Simulation summary

Compound	System	Method	Remark	Result
acetone adsorbed on bare Cu2O(111)	coverage 0.81 per nm², intact	r²SCAN+rVV10	-	d<sub>min</sub>(O_ads-Cu_surf) 1.86 Å; maximum change in C–O bond length upon adsorption 0.028 Å; maximum change in C–C bond length upon adsorption -0.027 Å; maximum change in C–H bond length upon adsorption 0.014 Å
intermediate 2 of Si(NH<sub>2</sub>)<sub>2</sub>F-NHSiH<sub>3</sub> + H2O (Si–N scission, HF-assisted, aqueous, silicon nitride cluster model)	3 further explicit waters, etchant at 1 mol/L, associative path; at this point: adduct	B3LYP-D4/C-PCM	-	internuclear distance of the scissile Si–N bond to the leaving group 1.732 Å; length of the new Si-O bond 1.691 Å; angle between the newly formed bond and the leaving-group bond 119 degrees
(001) slab of HfO<sub>2</sub> in the monoclinic P21/c phase between shorted W(110) capacitor plates	8 cation planes thick, clamped to the polar phase's lattice, twofold axis a along the polar phase's long axis, bcc W strained to fit the film, abrupt single-domain model	RPBE on r²SCAN+rVV10 geometries	not checked against measurements	ΔE vs. the same capacitor with a polar film -56 meV per formula unit; part of the energy relative to the polar capacitor that comes from the two interfaces and the field 0.20 J/m²
SnF<sub>4</sub> (001) surface	reaction Sn* + 4 F* + 2 HNMe2(g) → Sn vacancy + SnF2(NMe2)2(g) + 2 HF(g) at a top Sn atom (originally bonded to 6 F), 1.65 nm² cell	HSE06-D3(BJ)//r²SCAN+rVV10	r2SCAN+rVV10 missed its lab check on which materials etch	ΔE<sub>overall</sub> per atom removed 4.71 eV
F on O's site in amorphous Ga2O3	at an O site originally bonded to Ga at 1.84 Å, Ga at 1.84 Å, Ga at 1.91 Å, Fermi level at the conduction band minimum, against ½F2 and ½O2	HISS	a learned potential made the glass; not checked against measurements; one site in one model; may include the glass's own relaxation	formation energy of the defect in the +1 charge state 1.75 eV
clean (100)-oriented TiN surface	reaction Ru(EtCp)2 → C14H17Ru* + H* (by C-H scission, on the surface's metal atoms; Ru(EtCp)2 = bis(ethylcyclopentadienyl)ruthenium) at a full inhibitor layer of acetic acid (bound by AcOH → C2H3O2* + ½ H2; 5.6 per nm²), less one molecule per cell,, 1.78 nm² cell, gas at 10 Pa	transition-state theory on optB88-vdW//r²SCAN+rVV10	not checked against measurements; assumes that the H is carried off; its electronic state is in doubt; no saddle was found; other bonds change too; the products lie above the transition state; with estimated vibrations	lg(r<sub>net</sub> / s⁻¹) per site, competing pathways excluded, T = 150 °C -5.9; lg(r<sub>net</sub> / s⁻¹) per site, competing pathways excluded, T = 250 °C -3.2; lg(r<sub>net</sub> / s⁻¹) per site, competing pathways excluded, T = 350 °C -2.8
clean amorphous InGaZnO<sub>4</sub>	surface Zn atom (bonded to 2 O, and to C of the adsorbate; 2.9 Å below the adsorbate-free surface's top heavy atom) beside intact adsorbed hexafluorobutadiene, coverage 0.86 per nm²	r²SCAN ΔSCF on r²SCAN+rVV10 geometries	its lab check passed, but had no case like this; one small patch, and a learned potential made the glass; its calibration, in a metal, may not carry over; a bond of the surface opens	BE(Zn 2p3/2) relative to E<sub>vac</sub> of the surface prior to adsorption (single-line experimental calibration) 1027.63 eV
cubic GaP	O incorporated on the P sublattice paired with a H interstitial, in its lowest form at each charge	HSE	not checked against measurements	formation energy change ΔE<sub>form</sub> of the defect in charge state 0 for a -1.5% hydrostatic change in cell volume -65 meV; formation energy change ΔE<sub>form</sub> of the defect in charge state 0 for a +1.5% hydrostatic change in cell volume 60 meV; E<sub>form</sub>(ε = -1%) − E<sub>form</sub>(ε = 0), uniaxial σ ∥ [110], q = 0, lowest-energy orientation -92 meV; E<sub>form</sub>(ε = +1%) − E<sub>form</sub>(ε = 0), uniaxial σ ∥ [110], q = 0, lowest-energy orientation -51 meV
fluorinated bixbyite In<sub>2</sub>O<sub>3</sub>(111) (3.4 bridging F/nm²) after adsorption of 2.3 HF/nm²	1.78 nm² cell	r²SCAN+rVV10	a rebuilt layer, which a real surface needn't reach; from a provisional projection	mean ICOHP in the starting surface of the oxygen–indium back bonds that remain intact, surface O subsequently bonded to 1 added H -4.17 eV; mean ICOHP per intact O–In back bond in the modified surface, surface O carrying 1 added H -3.57 eV
methylated amorphous SiO2 (a model of SiOCH), with 2.8 Si-CH3 and 1.4 OH per nm²	reaction [CH3O3S]* + Ru(tmm)(CO)3 → [CH3O3S]Ru(tmm)(CO)2* + CO (Ru(tmm)(CO)3 = tricarbonyl(trimethylenemethane)ruthenium) at a full inhibitor layer of methanesulfonic acid (bound by MeSO3H + OH* → CH3SO3* + H2O; 0.7 per nm²), 1.45 nm² cell	ωB97M-V//r²SCAN+rVV10	not checked against measurements; an unconfirmed saddle; one patch of a glass that a learned potential made; the slab may have a lower form	saddle-point energy relative to the isolated reactants 1.28 eV; transition-state energy relative to the adsorbed state 1.80 eV
hydroxyl-covered monoclinic HfO<sub>2</sub>(-111) with OH densities of 2.3 nm⁻² (terminal) and 2.3 nm⁻² (bridging)	Hf atom (in Br2HHfO; bonded to O and 2 Br, and to 3 O of the surface) of the adsorbed product of the step O-HfBr3* + H2O → O-HfBr2(OH)* + HBr (earlier: HfBr4 binds at O-H and loses Br as HBr), coverage 0.76 per nm²	r²SCAN+rVV10	the product may have lower forms	length of the Hf–O bond 1.91 Å; minimum Hf–Br bond length 2.74 Å; maximum Hf–Br bond length 2.90 Å; minimum adsorbate–substrate bond length d(Hf–O) 2.00 Å; d<sub>max</sub>(Hf–O) to the surface 2.16 Å; vertical distance above the highest heavy atom of the adsorbate-free surface 0.6 Å
oxidative addition reaction Rh(CH<sub>2</sub>CHCH<sub>2</sub>)(CO) + HCl → RhH(CH<sub>2</sub>CHCH<sub>2</sub>)Cl(CO) in the gas phase	-	CCSD(T)//ωB97X-D3(BJ)	the same calculation in ωB97M-V missed its lab check on transition metals' reaction enthalpies	H(products) − H(reactants) at 298 K -101.2 kJ mol⁻¹
amorphous In-Ga-Zn oxide (In:Ga:Zn = 3:1:1)	O atom (neighbours In at 2.10 Å (which has 5 O), In at 2.12 Å (6 O), In at 2.12 Å (5 O); 2.23 Å from the defect) at an O vacancy (charge +2; the missing O was bonded to 3 In; nearest metals In at 2.2 Å, In at 2.2 Å, In at 2.7 Å, In at 3.4 Å and In at 3.6 Å)	r²SCAN ΔSCF	not checked against measurements; a learned potential made the glass; includes a lasting rearrangement of the glass; without the cell's charged background, about 0.2 eV higher per unit of positive charge	ΔBE(O 1s) relative to the O mean in the defect-free film 0.40 eV
gaseous MoCl3(OEt)	name: trichloro(ethoxo)molybdenum	B2GP-PLYP-D3(BJ)//ωB97X-D3(BJ)	the singlet is spin-contaminated, so the true gap is probably about twice this	ΔE<sub>elec</sub>(singlet − triplet) 0.35 eV
AlH<sub>3</sub>Br_ads → AlH<sub>2</sub>Br_ads + H_ads on aluminum-terminated Al<sub>3</sub>Ta(110)	-	rev-vdW-DF2	-	transition-state Al–H bond length for the bond being broken 3.12 Å; imaginary frequency of the transition state (magnitude, rigid slab) 304 cm-1; transition-state net Bader charge of the adsorbate -1.63 e; ZPE difference between transition state and initial state -0.03 eV
amorphous indium-gallium oxide (3:1 In:Ga)	O atom (bonded to 3 In and 1 Ga at 1.93 to 2.22 Å), defect-free, quenched sample 3	r²SCAN	such values missed their lab check; a learned potential made the glass	C_Q(¹⁷O) -3.56 MHz; quadrupolar asymmetry 0.07
Li_i in amorphous SnO<sub>2</sub>	charge +1, mean over cells	r²SCAN	not checked against measurements; a learned potential made the glass; may be too low, as a lower state was found	migration energy barrier to a distance of 10 Å, referenced to the lowest site 1.80 eV
pristine copper (111) surface	one impact of a neutral 50 eV Ar atom, incident along the normal, aimed at a point 0.1 Å from the middle of the widest gap between the top atoms, on a line that passes 1.36 Å from Cu at the top and 1.47 Å from Cu at the top, slab at 0 K	r²SCAN molecular dynamics	one trajectory, not a mean	end-of-run kinetic energy of the non-escaping atoms at t = 411 fs 7.25 eV; potential energy change at the end of the simulation (411 fs) 13.89 eV; dissipated energy E<sub>diss</sub> from damping that mimics the surrounding solid (end of run, 411 fs) 25.78 eV
F atom loss from gaseous TaF<sub>3</sub> to form TaF<sub>2</sub>	-	r²SCAN-D4//ωB97X-D3(BJ)	not checked against measurements; a ground state's spin is unsure	ΔE<sub>diss</sub>(0 K) 6.47 eV
gas-phase silylation Ti(N(CH3)2)2Cl2 + SiH4 → Ti(N(CH3)2)(SiH3)Cl2 + HN(CH3)2	-	ωB97M-V//ωB97X-D3(BJ)	not checked against measurements	H(products) − H(reactants) at 298 K 110.3 kJ mol⁻¹; reaction free energy ΔG at 100 °C and 1 bar 99.3 kJ mol⁻¹; reaction free energy ΔG at 200 °C and 1 bar 96.3 kJ mol⁻¹; reaction free energy ΔG at 300 °C and 1 bar 93.4 kJ mol⁻¹; reaction free energy ΔG at 400 °C and 1 bar 90.5 kJ mol⁻¹
gas-phase dissociation MoMeCl2 → MoMeCl + Cl	-	ωB97M-V//ωB97X-D3(BJ)	not checked against measurements	ΔE<sub>diss</sub>(0 K) 4.08 eV
SiH2CH3 adsorbed on Si-terminated NbSi2(10-12)	-	rev-vdW-DF2	-	shortest adsorbate-surface Si-Si bond length 2.50 Å; d<sub>min</sub>(Si–Nb), adsorbate Si to surface Nb 2.62 Å; d<sub>min</sub>(H–Nb), adsorbate H to surface Nb 1.88 Å; carbon–hydrogen bond length in the adsorbate 1.10 Å; carbon–silicon bond length in the adsorbate 1.89 Å; silicon–hydrogen bond length in the adsorbate 1.72 Å
amorphous silicon nitride with 20 at.% incorporated H (SiN:H, simulated as Si<sub>44</sub>N<sub>62</sub>H<sub>26</sub>)	reaction Si-H + HF → Si-F + H2 of one molecule with one Si-H bond, at one 1.48 Å bond picked for a low transition state, with the attacked Si bonded to H at 1.48, N at 1.69, N at 1.72 and N at 1.78 Å, and the leaving H to 1 Si	rev-vdW-DF2 on r²SCAN+rVV10 geometries	not checked against measurements; the glass is a bond-switching model	energy of the unreacted molecule adjacent to the bond vs. the isolated molecule and guest-free glass -0.83 eV
wurtzite GaN doped with 33.3% Gd on the cation sites	(0001) film at 0% biaxial strain, one quasi-random Ga32Gd16N48 cell	LDA	not checked against measurements	static dielectric constant perpendicular to c at fixed strain 12.24; ε<sub>33</sub>^S (static) 15.30